Computed values

Within harmonic transition-state theory on RPBE//rev-vdW-DF2, *SiHF → *SiH + *F on the Si/Ti-terminated Ti$_{5}$Si$_{3}$(0001) facet (remark: the program warned about an electronic state; the barrier may be too low, as DFT didn't follow the whole path) is found to have a log10(k$_{1}$/s⁻¹), forward step, T = 200 °C of 11.6, a log10(k$_{1}$/s⁻¹), forward step, T = 300 °C of 11.9, a log10(k$_{1}$/s⁻¹), forward step, T = 400 °C of 12.1 and a base-10 logarithm of the per-site reverse rate constant in s⁻¹ at 300 °C and unit coverages of 5.0.
A surface Hf atom (bonded to 6 O and H; 1.2 Å below the adsorbate-free surface's top heavy atom) beside intact adsorbed trisilylamine on bare m-HfO$_{2}$(001) surface (adsorption density 0.95 nm⁻²) was studied in PBEsol ΔSCF on r²SCAN+rVV10 geometries (remark: its lab check passed, but had no case like this; the surface is metastable, as it has a lower form; its calibration, in a metal, may not carry over; at best metastable, as a reacted form is lower; a bond of the surface opens; less sure for a transition metal in a compound), where its E$_{B}$(Hf 4f7/2) (adsorbate-free surface E$_{vac}$ = 0, calibrated to one experimental line) equals 21.81 eV.
Within PBEsol (partly with r²SCAN force constants) + T-matrix and Boltzmann transport, a Br atom occupying an As lattice site in indium arsenide (InAs) (q = +2, no scattering by free electrons or holes) (remark: the same calculation in r2SCAN missed its lab check on dopants that give free carriers; the defect's scattering is probably a little low; the host's gap nearly or wholly closes in this functional) is found to have a critical defect concentration for a 10% drop in κ$_{L}$ at 300 K of 9.2e+18 per cm³ and a critical defect concentration for a 50% drop in κ$_{L}$ at 300 K of 1.5e+20 per cm³.
Within ωB97X-D3(BJ), gaseous GaMe3(py)⁺ (doublet, cation of: trimethyl(pyridine)gallium) is found to have a maximum Hirshfeld spin on an individual methyl ligand of 0.78 and a Hirshfeld spin density on the pyridine ligand of 0.01.
Within r²SCAN+rVV10, the reaction Si-O + H2S → Si-SH + H-O of one molecule with one Si-O bond in phosphosilicate glass with one P to eight Si (modelled as Si32P4O74) (at one 1.61 Å bond picked as typical, with the attacked Si bonded to 4 O, and the leaving O to 2 Si at an angle of 158° to the bond, in the product) (remark: the glass is a bond-switching model) is found to have a Bader charge on Si at the site of attack of 3.13 e, a Bader charge on the leaving O atom of -1.47 e, a partial charge (Bader) on the molecule's S of -0.71 e and a net atomic charge of the transferred H from Bader analysis of 0.66 e.
Within r²SCAN+rVV10, the reaction O-SiH(NMe2)2* + glycol → O-SiH(NMe2)(OCH2CH2OH)* + HNMe2 (co-reactant's ligand exchange; following O-H* + SiH(NMe2)3 → O-SiH(NMe2)2* + HNMe2; the grafted Si is bonded to one O of the surface) on α-cristobalite SiO2(101) with 4.9 single silanols per nm² (1.63 nm² cell) (remark: not checked against measurements) is found to have a ΔE$_{ads}$ of the pre-reaction complex (negative when bound) of -1.09 eV, an E$_{rxn}$ (non-interacting reactants to non-interacting products) of -0.59 eV, an E$_{rxn}$ at the preferred site among those considered (non-interacting reactants to non-interacting products) of -0.97 eV, a net energy change for adsorption plus surface reaction, starting from separated reactants and excluding product desorption of -1.39 eV and an E$_{des}$ of the gas-phase product of 0.79 eV.
The (Y$_{Zr}$ + F$_{O}$) complex in m-zirconium dioxide (lowest-energy structure taken separately for each charge) was studied in HSE06 (remark: the supercell may bias an open shell's anisotropy; not checked against measurements), where its lowest principal value of the elastic dipole tensor for q = +1, E$_{F}$ = E$_{VBM}$ (positive = expansive) equals 6.6 eV, its median eigenvalue of P$_{ij}$ for q = +1 and E$_{F}$ = E$_{v}$ (positive = lattice expansion) equals 9.4 eV and its largest principal elastic dipole component, q = +1, Fermi level referenced to and set at the VBM (positive sign for lattice dilation) equals 10.3 eV.
the 8-formula-unit perovskite BaZrO$_{3}$ cell containing 1 Mg and 2 Nb in place of Zr atoms (lowest-energy configuration found, zero stress, space group P4/m, pseudocubic axes with a ≤ b ≤ c) was studied in PBEsol on r²SCAN+rVV10 geometries (remark: not checked against measurements; its symmetry isn't settled), where its mean Born dynamical charge of barium in the a direction equals 2.75 e, its average Born dynamical charge of Ba along b equals 2.78 e, its average dynamical effective charge of barium in the c direction equals 2.78 e, its mean Born dynamical charge of magnesium in the a direction equals 2.50 e, its average Born dynamical charge of Mg along b equals 2.75 e and its average dynamical effective charge of magnesium in the c direction equals 2.75 e.
a bilayer of WSiGeN4 (N-Ge-N-W-N-Si-N from the bottom) on MoSi2N4 in AbBcBbA BaAcAaB stacking (sites labeled bottom to top, uppercase for anions and lowercase for cations, strained to the same lattice parameter) was studied in HSE06 on r²SCAN+rVV10 geometries (remark: not checked against measurements), where its E$_{VBM}$(Γ) − E$_{vac}$ (top side) equals -5.131 eV, its VBM weight on layer 1 from the bottom equals 95 %, its VBM weight on layer 2 from the bottom equals 5 %, its CBM energy at the K point referenced to the top-surface vacuum level equals -2.990 eV, its share of the CBM partial charge density in layer 1 from the bottom equals 100 % and its share of the CBM partial charge density in layer 2 from the bottom equals 0.00 %.
Within harmonic transition-state theory on optB88-vdW//rev-vdW-DF2, the reaction CH$_{3}$CHCH$_{2}$* → CH$_{2}$CHCH$_{2}$* + H* on Si-terminated IrSi(011) (axes b < a < c) precovered with 15.3 Si per nm² (lateral cell area: 1.57 nm²) (remark: the same calculation in rev-vdW-DF2 missed its lab check on clean surfaces' barriers; the surface itself rearranges; the barrier may be too high, as the path starts above the reactants' lowest state; the layer is metastable) is found to have a log10(k$_{1}$/s⁻¹), forward step, T = 200 °C of -2.4, a log10(k$_{1}$/s⁻¹), forward step, T = 300 °C of 0.4 and a log10(k$_{1}$/s⁻¹), forward step, T = 400 °C of 2.3.
the reaction Ta(NH2)Cp2* → TaCp2* + NH2* on N-terminated ε-TaN(10-11) was studied in r²SCAN+rVV10//rev-vdW-DF2 (remark: this method puts whole depositions too far uphill), where its ΔE of reaction with adsorbates at infinite separation equals -1.35 eV.
An H atom (neighbours In at 1.84 Å (which has 5 O), In at 1.86 Å (5 O); nearest O at 2.40 and 2.53 Å; H at 2.20 Å) at an O vacancy holding two H (charge 0; as two H on metals; the missing O was bonded to 3 In and 1 Ga; nearest metals In at 2.1 Å, Ga at 2.2 Å, In at 2.3 Å, In at 2.4 Å and In at 3.3 Å) in non-crystalline In-Ga oxide of metal composition In:Ga = 3:1 was studied in r²SCAN (remark: such values missed their lab check, which had only other elements; a learned potential made the glass), where its quadrupolar coupling C_Q(²H) equals 0.082 MHz and its electric-field-gradient (EFG) asymmetry η equals 0.06.
Within PBEsol, Co_Ir at the Σ3 (111)[1$\bar{1}$0] STGB in CsCl-type IrAl (solute coverage of one atom per 0.62 nm²) (remark: not checked against measurements) is found to have an energy of the solute at its most stable segregation site minus that on a substitutional site in bulk IrAl of 0.21 eV.
Within r²SCAN, a Ga atom (with a share of the trapped electrons; neighbours O at 1.86, 1.88 and 1.90 Å; nearest metal Zn at 2.45 Å; 1.64 Å from the defect) at an O vacancy (charge 0; the missing O was bonded to 1 Ga and 3 Zn; nearest metals Zn at 1.5 Å, Ga at 1.6 Å, Zn at 2.0 Å, Zn at 2.7 Å and Zn at 3.5 Å) in amorphous In-Ga-Zn oxide (In:Ga:Zn = 1:3:6) (remark: such values missed their lab check; a learned potential made the glass) is found to have a quadrupole interaction constant C_Q of the ⁷¹Ga nucleus of 15.0 MHz and an electric-field-gradient (EFG) asymmetry η of 0.36.
Within r²SCAN ΔSCF on r²SCAN+rVV10 geometries, an N atom (in C12H31MoN4; bonded to H, 2 C and Mo; donating an H bond to O) of reacted Mo(NtBu)2(NMe2)2 (turned into C12H31MoN4 (with H from the slab, on O)) on OH- and H-passivated Si(100)-2×1 (one of each per dimer, OH lining one side of the row and H the other) (adsorption density 0.42 nm⁻²) (remark: its lab check passed, but had no case like this; the surface is metastable, as it has a lower form; other products may be lower) is found to have an E$_{B}$(N 1s) (adsorbate-free surface E$_{vac}$ = 0, calibrated to one experimental line) of 404.39 eV.
Within HSE06 ΔSCF on r²SCAN geometries, an O atom (of a hydroxyl; neighbours Zn at 2.05 Å (which has 4 O), Ga at 2.08 Å (5 O), Zn at 2.15 Å (4 O); H at 0.978 Å; 0.98 Å from the defect) at interstitial H (charge +1; as a hydroxyl; nearest metals Zn at 2.4 Å, Ga at 2.4 Å, Zn at 2.4 Å, Ga at 2.6 Å and Zn at 3.0 Å) in non-crystalline Ga-Zn oxide of metal composition Ga:Zn = 1:1 (remark: a learned potential made the glass; without the cell's charged background, about 0.2 eV higher per unit of positive charge) is found to have an O 1s XPS binding energy shift vs. the mean over O atoms in the defect-free film of 1.60 eV.